Simulation summary

- Zr<sub>5</sub>Ag in P4/mmm, tetragonal, neutral interstitial hydrogen, 24-atom cell: DFT (r2SCAN) density of states within about 0.4 eV of the Fermi level 0.988 states/eV per atom
- Pt<sub>2</sub>Sn<sub>3</sub> in P6<sub>3</sub>/mmc, hexagonal: WC density of states within about 0.4 eV of the Fermi level 0.337 states/eV per atom
- BaSrMg<sub>2</sub>Si<sub>2</sub> in P4mm, tetragonal, antimony on the silicon site (site 2 of 2), 1 in 16: MS2 (remark: doubtful) density of states within about 0.4 eV of the Fermi level 0.225 states/eV per atom
- Fe<sub>6</sub>IrGa in R-3m, rhombohedral, mercury on the gallium site, 1 in 4: BLYP density of states within about 0.4 eV of the Fermi level 0.894 states/eV per atom, spin polarisation near the Fermi level -18.68 %, net spin moment of the cell 59.23 μB, largest spin moment on one atom 2.481 μB